Simulation summary

According to SCAN, Ba4Ge3O10 (I4/mmm) (-0.75% axial strain in the [110] direction) has a calculated energy band gap of 1.03 eV.
According to r²SCAN, Fe3Pt2Pd (P4/mmm) has a unit cell dimension a of 2.728 Å, a cell parameter along the c axis of 11.17 Å, a density of 13.27 g cm⁻³, an average nearest-neighbor distance ⟨dNN⟩ of 2.677 Å and an average bond length from Pd to its 12 closest atoms of 2.697 Å.
According to GGA-PBEsol, W2IrCu (Fmmm) has a mean atomic volume of 14.2 Å^3/atom.
At the HSE level, IrAuSn4 (P4/mmm) shows a calculated energy band gap of 0.00 eV.
According to PET-MAD-S 1.6 (machine-learned potential), BaSrLa2Ag8 (Immm) has a softest optical mode frequency at q = 0 (negative if unstable) of 38.08 cm⁻¹.
According to optPBE-vdW, LaTiBN (P4/nmm) has a magnetic moment per atom of 0.30 μB per atom.
At the WC level, Cs3RbAu2P2 (Pm) shows a hole conductivity effective mass (directional harmonic mean) of 0.992 mₑ.
According to LDA, KAuSe2 (P4/mbm) (-2% biaxial strain parallel to (100)) has an E_strained − E_unstrained of 4.728 meV/atom and a direction-averaged in-plane stress σip (positive for tension) of -1.486 GPa.
At the r²SCAN level, Zn3Cd2In2S8 (F222) (-2.4% biaxial strain parallel to (001)) shows a softest optical mode frequency at q = 0 (negative if unstable) of 39.39 cm⁻¹.
According to r²SCAN, LaZnAl2Si (I4mm) has a ρλ figure of merit for c-axis transport of 9.863 10⁻¹⁶ Ω m².
According to AM05, PtIrNi2Si2 (P3m1) (remark: doubtful: it relaxed to a cell whose proportions differ from the given one's by over 8%) has a N(E) within ~0.2 eV of EF of 0.430 states/eV per atom.
At the HSE level, Ta10PdPt (C2/m) shows a N(E) within ~0.4 eV of EF of 0.669 states/eV per atom and a highest Γ-point phonon frequency of the simulation cell of 185.5 cm⁻¹.
At the MACE-MPA-0 (machine-learned potential) level, K2AsBr5 (C2) shows a mean atomic volume of 42.8 Å^3/atom.
According to GGA-PBEsol, LaYCN2O2 (P3m1) (at 5 GPa) has a mean atomic volume of 14.4 Å^3/atom.
At the vdW-DF-cx level, Mg2SiGeSe6 (R3) shows a mean atomic volume of 22.5 Å^3/atom.
At the HSE level, Hf3Zn2Sn (P4/mmm) shows an E_form of -0.15 eV atom⁻¹.
At the r²SCAN level, Sc4La3GaO12 (P-1) shows a softest optical mode frequency at q = 0 (negative if unstable) of -79.33 cm⁻¹, a mean high-frequency relative permittivity of 4.301 and an isotropically averaged refractive index n(λ → ∞) of 2.074.
According to rev-vdW-DF2, Ca2Ge4AsP3 (Pm) has a mean atomic volume of 21.9 Å^3/atom.
At the PET-OMAD-S (machine-learned potential) level, CsInTe2 (C2) (remark: without LO-TO splitting) shows a highest optical phonon frequency at Γ of 194 cm⁻¹.
At the PET-OMAD-S (machine-learned potential) level, SrMgRh2N2 (P4/mmm) shows a bulk modulus of 112 GPa.
At the r²SCAN level, Zr3Ti6CN2 (C2/m) ((001) plane strained biaxially by +2.4%, remaining dimensions unchanged) shows a N(E) within ~0.4 eV of EF of 0.678 states/eV per atom, an E_strained − E_unstrained of 17.97 meV/atom and a direction-averaged in-plane stress σip (positive for tension) of 7.335 GPa.
At the vdW-DF2 level, Cs2RuClBr5 (I4mm) shows a N(E) within ~0.2 eV of EF of 0.740 states/eV per atom, a spin polarization P close to the Fermi level of -99.97 % and a max. atomic spin moment ms of 1.408 Bohr magnetons.
At the LAK level, SrNbOsGa (F-43m) shows an effective mass of electrons of 0.19 mₑ.
According to r²SCAN, Pb4CdSTe4 (R-3m) (-0.8% biaxial strain parallel to (0001)) has a mean atomic volume of 31.4 Å^3/atom.